Computed values

Compound & Symmetry & Method & Result \\
\hline
Mg$_5$Al$_2$Sn & No. 140 & DFT-r2SCAN & shortest Al–Al bond length 2.62 Å; minimum Mg–Al interatomic distance 2.78 Å; minimum Mg–Sn interatomic distance 3.02 Å \\
Y$_3$TaN$_4$ & No. 65 & DFT-r2SCAN & minimum Ta–N interatomic distance 2.20 Å; minimum Y–N interatomic distance 2.37 Å \\
Ti2MoCo & Fm-3m & DFT-r2SCAN & minimum Ti–Co interatomic distance 2.64 Å; minimum Ti–Mo interatomic distance 2.64 Å \\
Eu$_3$P$_6$O$_6$N$_8$ & No. 147 & DFT-r2SCAN & minimum P–O interatomic distance 1.53 Å; minimum P–N interatomic distance 1.60 Å; minimum Eu–O interatomic distance 2.62 Å \\